non-crystalline Ga-Zn oxide of metal composition Ga:Zn = 2:1, O atom (bonded to 3 Ga; 3.63 Å from the defect) at interstitial H (charge +1; as a hydroxyl; nearest metals Ga at 2.4 Å, Zn at 2.4 Å, Ga at 2.6 Å, Ga at 3.1 Å and Ga at 3.3 Å); HSE06 on r²SCAN geometries (remark: such values missed their lab check; a learned potential made the glass); quadrupole coupling C_Q of ¹⁷O: 5.76 MHz
non-crystalline Ga-Zn oxide of metal composition Ga:Zn = 1:2, O atom (bonded to 3 Zn at 1.86 to 1.87 Å), defect-free, quenched sample 3; r²SCAN with semicore states (remark: such values missed their lab check; a learned potential made the glass); quadrupole coupling C_Q of ¹⁷O: 3.95 MHz
non-crystalline In-Ga oxide of metal composition In:Ga = 1:1, O atom (bonded to 2 In and 1 Ga; 2.88 Å from the defect) at an O vacancy holding two H (charge 0; as two H on metals; the missing O was bonded to 2 In and 2 Ga; nearest metals Ga at 2.2 Å, Ga at 2.2 Å, In at 2.3 Å, In at 2.8 Å and In at 3.4 Å); HSE06 on r²SCAN geometries (remark: such values missed their lab check; a learned potential made the glass); quadrupole coupling C_Q of ¹⁷O: 6.43 MHz
amorphous In-Ga-Zn oxide (In:Ga:Zn = 1:1:4), O atom (of a hydroxyl; neighbours Zn at 1.98 Å (which has 3 O), Zn at 2.01 Å (4 O), Zn at 2.15 Å (5 O); H at 1.002 Å; 1.0 Å from the defect) at interstitial H (charge -1; as a hydroxyl; nearest metals Zn at 2.3 Å, Zn at 2.7 Å, Zn at 2.7 Å, Ga at 2.8 Å and In at 2.8 Å); HSE06 on r²SCAN geometries (remark: such values missed their lab check; a learned potential made the glass; metals trap two of the electrons, and in HSE06 such forms are almost never as stable as charge +1; includes a lasting rearrangement of the glass); quadrupole coupling C_Q of ¹⁷O: -3.80 MHz; field-gradient asymmetry η: 0.64
amorphous mixed oxide of indium, gallium and zinc in the atomic proportions 1:4:1, O atom (bonded to 1 In and 2 Ga; 3.35 Å from the defect) at an O vacancy holding one H (charge +1; as H on metal; the missing O was bonded to 3 Ga; nearest metals Ga at 1.7 Å, Ga at 1.9 Å, Ga at 2.4 Å, Ga at 3.6 Å and Ga at 3.8 Å); HSE06 on r²SCAN geometries (remark: such values missed their lab check; a learned potential made the glass); quadrupole coupling C_Q of ¹⁷O: 4.51 MHz
amorphous mixed oxide of indium, gallium and zinc in the atomic proportions 3:1:1, O atom (bonded to 3 In at 2.07 to 2.11 Å), defect-free, quenched sample 8; LAK on r²SCAN geometries (remark: such values missed their lab check; a learned potential made the glass); quadrupole coupling C_Q of ¹⁷O: 4.02 MHz
In2O3 with an amorphous structure, O atom (bonded to 3 In at 2.03 to 2.15 Å) (the higher in coupling of 2 such), defect-free, quenched sample 7; LAK on r²SCAN geometries (remark: such values missed their lab check; a learned potential made the glass); quadrupole coupling C_Q of ¹⁷O: 3.97 MHz
non-crystalline In-Zn oxide of metal composition In:Zn = 5:1, O atom (bonded to 3 In; to 3 In and 1 Zn without the defect; 3.74 Å from the defect) at an O vacancy (charge +2; the missing O was bonded to 1 In and 2 Zn; nearest metals In at 2.2 Å, Zn at 2.3 Å, Zn at 2.5 Å, In at 3.2 Å and In at 3.7 Å); LAK on r²SCAN geometries (remark: such values missed their lab check; a learned potential made the glass); quadrupole coupling C_Q of ¹⁷O: 4.96 MHz
amorphous mixed oxide of indium, gallium and zinc in the atomic proportions 3:2:1, O atom (bonded to 3 In and 1 Ga at 2.09 to 2.24 Å), defect-free, quenched sample 4; LAK on r²SCAN geometries (remark: such values missed their lab check; a learned potential made the glass); quadrupole coupling C_Q of ¹⁷O: 2.57 MHz
amorphous In-Ga oxide (In:Ga = 1:2), O atom (bonded to 1 In and 3 Ga at 1.86 to 2.27 Å), defect-free, quenched sample 4; r²SCAN with semicore states (remark: such values missed their lab check; a learned potential made the glass); quadrupole coupling C_Q of ¹⁷O: 3.14 MHz
Ga2O3 with an amorphous structure, O atom (bonded to 3 Ga; 3.47 Å from the defect) at an O vacancy holding one H (charge +1; as H on metal; the missing O was bonded to 3 Ga; nearest metals Ga at 1.8 Å, Ga at 2.1 Å, Ga at 2.4 Å, Ga at 3.2 Å and Ga at 3.5 Å); LAK on r²SCAN geometries (remark: such values missed their lab check; a learned potential made the glass); quadrupole coupling C_Q of ¹⁷O: 4.26 MHz
amorphous In-Zn oxide (In:Zn = 1:5), O atom (bonded to 4 Zn; 2.98 Å from the defect) (the higher in coupling of 2 such) at interstitial H (charge -1; as a hydroxyl; nearest metals Zn at 2.3 Å, Zn at 2.5 Å, Zn at 2.5 Å, Zn at 2.5 Å and In at 2.8 Å); LAK on r²SCAN geometries (remark: such values missed their lab check; a learned potential made the glass; it may ionize in a larger cell; metals trap two of the electrons, and in HSE06 such forms are almost never as stable as charge +1; includes a lasting rearrangement of the glass); quadrupole coupling C_Q of ¹⁷O: 1.93 MHz